DFT results

β-Si₃N₄(0001) surface with 6.0 NH₂/nm² and 6.0 NH/nm², reaction Ga-N-H* + AlMe3 → Ga-N-AlMe2* + CH4 (next cycle's ligand exchange; following N-H* + GaMe3 → N-GaMe2* + CH4 and then N-GaMe2* + NH3 → N-GaMe(NH2)* + CH4 and then N-GaMe(NH2)* + NH3 → N-Ga(NH2)2* + CH4; the grafted Ga is bonded to one N and one NH2 of the surface), in-plane supercell area of 1.50 nm² | r²SCAN+rVV10 (remark: charges from the smooth valence density) | Bader charge of the reacting N atom at the transition state -1.63 e | Bader charge of the reacting H atom at the transition state 0.31 e | Bader charge of the reacting Al atom at the transition state 2.32 e | Bader charge of the reacting C atom at the transition state -0.48 e